Within HISS, interstitial O in non-crystalline Ga-Zn oxide of metal ratio Ga:Zn = 5:1 (remark: a learned potential made the glass; not checked against measurements; it may sooner change its charge at most sites; a lower hop is often missed) is found to have a standard deviation over sites of the lowest single-hop barrier (charge 0, the O-O bond passes to another pair of O) of 0.30 eV.

An O atom (bonded to 1 In, 1 Ga and 2 Zn; 2.64 Å from the defect) at an O vacancy with one H 3.4 Å away (charge -1; as H on metal; the missing O was bonded to 2 Ga and 2 Zn; the metals nearest to the vacant site are Zn at 1.3 Å, Zn at 1.6 Å, Ga at 2.3 Å, In at 2.8 Å and Ga at 3.2 Å) in amorphous InGaZnO4 quenched at 3 K/ps was studied in r2SCAN meta-GGA (remark: such values missed their lab check; a learned potential made the glass; it may ionize in a larger cell; metals trap two of the electrons, and in HSE06 such forms are almost never as stable as charge +1), where its oxygen-17 quadrupolar coupling C_Q equals -2.98 MHz and its η (EFG) equals 0.24.

Within r2SCAN+rVV10, initially bare anatase TiO2(001), after replacing 0.8 O per nm² by S (1.28 nm² cell) (remark: the starting surface has a lower form) is found to have an E_VBM − E_vac for the upper half of the slab of -6.01 eV and an E_LUMO − E_vac for the upper half of the slab of -4.79 eV.

the gas-phase protolysis MoH2(EtCp)2 + HCOOH → MoH(EtCp)2(HCOO) + H2 was studied in r2SCAN-D4//ωB97X-D3(BJ) (remark: the same calculation in ωB97M-V missed its lab check on transition metals' reaction enthalpies), where its Δ_rH(298 K) equals -35.0 kJ/mol.

An O atom (bonded to 2 In and 2 Ga; 3.63 Å from the defect) at interstitial H (charge -1; as H on metal; nearest metals In at 1.8 Å, In at 2.0 Å, Ga at 3.2 Å, Zn at 3.3 Å and Ga at 3.5 Å) in amorphous In-Ga-Zn-O (In:Ga:Zn = 3:1:1) was studied in r2SCAN meta-GGA (remark: not checked against measurements; a learned potential made the glass; usually not the lowest form at this charge; without the cell's charged background, about 0.2 eV higher per unit of positive charge; with the core hole its sign may differ), where its O 1s XPS binding energy shift (initial-state approximation) referenced to the mean of all O sites in the defect-free film equals 0.94 eV and its initial-state oxygen 1s core-electron binding energy minus that of the same atom without the defect equals -0.01 eV.

The Sc-Ca pair (Sc_{Ga}–Ca_{Ga}) in alpha-gallium nitride (charge +1, spin 1, about Cs symmetry, nucleus: N with 4 Ga at 1.93 to 1.96 Å, 2.89 Å from the atom with the most spin, mean of 2 alike) was studied in r2SCAN on HSE06 geometries, where its ¹⁴N quadrupole coupling constant e²qQ/h equals 0.36 MHz and its net unpaired spin inside the atomic Voronoi polyhedron equals 0.069 electrons.

The reaction Si-O + NH3 → Si-NH2 + H-O of one molecule with one Si-O bond in La2Si2O7 in the amorphous state (at one 1.71 Å bond picked as typical, with the attacked Si bonded to 4 O, and the leaving O to 2 Si and 1 La at angles of 88° and 127° to the bond) was studied in r2SCAN on r2SCAN+rVV10 geometries (remark: barely checked against measurements; a learned potential made the glass; other bonds change too; probably about 0.2 eV too low, to judge by coupled cluster on molecules; the search is unsure in glasses with a metal; the highest of 2 saddles; includes the molecule's move from another atom, where it may react more easily; a higher saddle may lie on the way), where its reaction barrier measured from the molecule's most stable state beside the bond equals 1.53 eV.

Within PBEsol on HSE06 geometries, vanadium in an interstitial position in zinc blende Si0.5Ge0.5 (an ordered alloy, charge +1, spin 2, about Td symmetry, nucleus: Ge with 4 Si at 2.38 to 2.40 Å, 4.89 Å from the atom with the most spin, mean of 4 alike) (remark: the ground state is unsure; not a gapped ground state in this method) is found to have a net unpaired spin inside the atomic Voronoi polyhedron of 0.022 electrons.

solid Li4Rb4(OtBu)8 (molecular crystal, space group P21, 2 formula units per primitive cell) was studied in r2SCAN-D4//rev-vdW-DF2 (remark: the same calculation in rev-vdW-DF2 missed its lab check on differences between like compounds), where its ΔE_sub (static, no vibrations) equals 145.1 kJ/mol, its heat of sublimation at 298 K (approximated as static energy − 2RT) equals 140.2 kJ/mol and its D4 dispersion contribution to the static sublimation energy equals 109.0 kJ/mol.

Within HSE06 hybrid DFT, a Nb atom occupying an Al lattice site (Nb_{Al}) in Al7 B1 N8 [Cm, No. 8] (an ordered alloy, on the 4b site with 4 N neighbours at a mean 1.90 Å) is found to have a highest stable charge q of 2 e.

The Te-Si pair (Te_{As}–Si_{As}) in zinc blende gallium arsenide (in its lowest form at each charge) was studied in HSE06 hybrid DFT, where its lowest eigenvalue of the elastic dipole tensor in charge state 0 (positive for lattice expansion) equals 5.3 eV, its median of the three elastic dipole tensor eigenvalues for the defect with charge 0 (positive when the crystal tends to expand) equals 5.3 eV and its elastic dipole tensor, max. principal value (q = 0, > 0 for expansion) equals 5.4 eV.

N on O's site next to Zn on In's site in bixbyite In2O3 [Ia-3] (charge +1, spin 1/2, on the In site with 6 O at a mean 2.19 Å, about C1 symmetry) was studied in HSE06 hybrid DFT, where its sum of In atomic spin populations equals 0.00 electrons, its sum of N atomic spin populations equals 0.67 electrons, its sum of O atomic spin populations equals 0.32 electrons and its sum of Zn atomic spin populations equals 0.01 electrons.